r2SCAN molecular dynamics predicts that the recoil ejection of TiO from the surface of initially bare TiN(100), then modified (added O: 8.4 per nm²) (kick along the outward normal to the group TiO as a whole with ligands that it shared with its neighbours, which has 5 Ti-N and 1 O-Ti bonds to the surface and whose Ti lies 1.80 Å below the highest atom, 0.71 nm² cell at 0 K, one trajectory after a recoil of 13.85 eV) has a kinetic energy of TiO along the surface normal at t = 83.65 fs of 2.79 eV, a kinetic energy of TiO along the surface normal at t = 104.53 fs of 1.91 eV, a kinetic energy of TiO along the surface normal at t = 124.18 fs of 1.39 eV, a kinetic energy of TiO along the surface normal at t = 152.25 fs of 0.95 eV and a kinetic energy of TiO along the surface normal at t = 183.1 fs of 0.80 eV.